DFT results

The (110) surface of tetragonal AlHfC2 in #123 (6.8 Å thick film) was studied in optB88-vdW (remark: doubtful: it includes the strain energy of another functional's geometry), where its surface energy γ equals 1.6 J/m^2.

The (10-10) surface of AgAlO2 in P63/mmc (7.5 Å film) was studied in AM05 (remark: doubtful: it includes the strain energy of another functional's geometry), where its surface energy γ equals 1.1 J/m^2.

Within DFT-PBEsol, the (100) surface of orthorhombic Ge9C in #44 (3.8 Å thick film) is found to have a surface energy γ of 0.8 J/m^2.

The (100) surface of CaRhSi in P4/nmm (10.2 Å film) was studied in DFT-r2SCAN, where its surface energy γ equals 1.2 J/m^2.

The (311) surface of cubic Rh3Sc in #221 (7.0 Å thick film) was studied in vdW-DF2 (remark: doubtful: it includes the strain energy of another functional's geometry), where its surface energy γ equals 1.7 J/m^2.

Within DFT-HSE06, the (010) surface of monoclinic AlGa5P4As2 in #8 (5.8 Å thick film) is found to have a surface energy γ of 0.8 J/m^2.

Within EAM (force field), the (001) surface of monoclinic Mo8W2Ta in #12 (5.9 Å thick film) is found to have a surface energy γ of 2.9 J/m^2.

Within DFT-r2SCAN, the (100) surface of ScTiTaO6 in P42nm (9.4 Å film) is found to have a surface energy γ of 1.1 J/m^2.

The (010) surface of Mg2Nb2O7 in C2/m (4.4 Å film) was studied in vdW-DF-C09 (remark: doubtful: it includes the strain energy of another functional's geometry), where its surface energy γ equals 1.0 J/m^2.

Within DFT-PBEsol, the (110) surface of tetragonal CaSr4O5 in #87 (11.3 Å thick film) is found to have a surface energy γ of 0.9 J/m^2.

The (10-10) surface of hexagonal Al3CuTi2 in #194 (4.4 Å thick film) was studied in EAM (force field), where its surface energy γ equals 1.1 J/m^2.

Within DFT-HSE06, the (010) surface of monoclinic WCaO4 in #13 (11.5 Å thick film) is found to have a surface energy γ of 0.3 J/m^2.

Within MS0, the (10-10) surface of rhombohedral HfScP2 in #166 (6.4 Å thick film) (remark: doubtful: it includes the strain energy of another functional's geometry) is found to have a surface energy γ of 2.1 J/m^2.

The (110) surface of tetragonal HgSb2 in #141 (8.2 Å thick film) was studied in HSE12s (remark: doubtful: it includes the strain energy of another functional's geometry), where its surface energy γ equals 0.0 J/m^2.

The (100) surface of Sc2As in P4/nmm (11.8 Å film) was studied in HISS+SOC (remark: doubtful: it includes the strain energy of another functional's geometry), where its surface energy γ equals 1.2 J/m^2.

The (010) surface of Ca2PdAu in P21/m (6.7 Å film) was studied in WC (remark: doubtful: it includes the strain energy of another functional's geometry), where its surface energy γ equals 1.0 J/m^2.